Computed values

PBE+D4 gives copper(I) gallium oxide (CuGaO$_{2}$) in Cmmm (started as Cmmm (form 1)) (remark: doubtful) a density of states within about 0.2 eV of the Fermi level of 0.256 states/eV per atom and a spin polarisation near the Fermi level of -70.54 %.

DFT-PBE gives PtNi2Si6 in P-3m1 (on the lattice of CoNi2Si6) a density of states within about 0.2 eV of the Fermi level of 0.263 states/eV per atom.

DFT-PBEsol predicts that the Fe-Pt-Pd-Ni compound Fe$_{2}$PtPdNi$_{4}$ in Pmmm has a density of states within about 0.2 eV of the Fermi level of 0.816 states/eV per atom, a spin polarisation near the Fermi level of -61.74 % and a largest spin moment on one atom of 2.980 μB.

DFT-r2SCAN gives Co2InSb in P21 (remark: doubtful: the average over energy may be far from the value at the Fermi level itself, and can even change the other way) a density of states within about 0.2 eV of the Fermi level of 0.562 states/eV per atom.

DFT (LDA) predicts that a two-dimensional structure of Ta$_{2}$SnS$_{6}$ (tantalum tin sulfide) has a density of states within about 0.2 eV of the Fermi level of 0.200 states/eV per atom.

DFT-PBE predicts that MoNbN$_{2}$ (molybdenum niobium nitride) in P$\bar{6}$m2 (-1.6% uniaxial strain along [0001]) has a density of states within about 0.2 eV of the Fermi level of 0.446 states/eV per atom, a mean Fermi velocity of 4.045 10⁵ m/s, an energy relative to the unstrained cell of 4.555 meV/atom and a uniaxial stress, positive in tension of -8.593 GPa.

SCAN predicts that HfTi$_{2}$NiSi$_{4}$ (hafnium titanium nickel silicide) in Pm (+0.75% biaxial strain in the (100) plane) has a density of states within about 0.2 eV of the Fermi level of 0.526 states/eV per atom.

DFT-PBE predicts that the Ir-Al compound IrAl$_{3}$ in Pmm2 has a density of states within about 0.2 eV of the Fermi level of 0.241 states/eV per atom and a mean Fermi velocity of 4.739 10⁵ m/s.

DFT-r2SCAN predicts that L12 Pd$_{3}$Fe (remark: doubtful) has a density of states within about 0.2 eV of the Fermi level of 0.612 states/eV per atom.

RPBE+D3 predicts that Ga2S2Se in P-3m1 has a density of states within about 0.2 eV of the Fermi level of 0.415 states/eV per atom.

DFT (LDA) predicts that Pb$_{2}$FeCoO$_{6}$ (lead iron cobalt oxide) in Fm$\bar{3}$m (at 8 GPa) has a density of states within about 0.2 eV of the Fermi level of 0.627 states/eV per atom, a spin polarisation near the Fermi level of -13.74 % and a largest spin moment on one atom of 2.268 μB.

DFT-PBEsol gives tetranickel nitride (Ni$_{4}$N) in P$\bar{4}$3m (+2% biaxial strain in the (001) plane, other dimensions held) a density of states within about 0.2 eV of the Fermi level of 0.921 states/eV per atom, an energy relative to the unstrained cell of 8.637 meV/atom and a mean in-plane stress, positive in tension of 7.530 GPa.

DFT-PBE predicts that Bi4N3F3 in C2/m (remark: doubtful) has a density of states within about 0.2 eV of the Fermi level of 0.026 states/eV per atom.

DFT (LDA) gives nickel monosilicide (NiSi) in Pmmn (+3.6% biaxial strain in the (010) plane) a density of states within about 0.2 eV of the Fermi level of 0.295 states/eV per atom, a mean Fermi velocity of 5.861 10⁵ m/s, an energy relative to the unstrained cell of 18.00 meV/atom and a mean in-plane stress, positive in tension of 5.466 GPa.

DFT-PBEsol gives Hf$_{3}$Co$_{3}$Ge$_{2}$Si in P$\bar{6}$ a density of states within about 0.2 eV of the Fermi level of 0.656 states/eV per atom, a spin polarisation near the Fermi level of 1.15 % and a largest spin moment on one atom of 0.137 μB.

DFT-PBE gives Au2AsCl in R3m a density of states within about 0.2 eV of the Fermi level of 0.331 states/eV per atom and a mean Fermi velocity of 4.998 10⁵ m/s.